## wurtzite AlN, vacant aluminum site, charge -3
r²SCAN results
remark: such values missed their lab check, which had only other elements
Al 2p core-electron binding energy shift ΔCEBE referenced to defect-free bulk (initial-state model, mean of 3 atoms at a distance of 3.0 Å from the defect centre): -1.70 eV
initial-state Al 2p core-level binding energy shift relative to the pristine crystal, averaged over 6 atoms at 3.1 Å from the defect center (lower value of 2 inequivalent site types at that distance): -1.75 eV
initial-state ΔEB(Al 2p) w.r.t. perfect crystal (avg. of 3 atoms at r = 3.1 Å from defect center, higher-valued of 2 site types at this r): -1.54 eV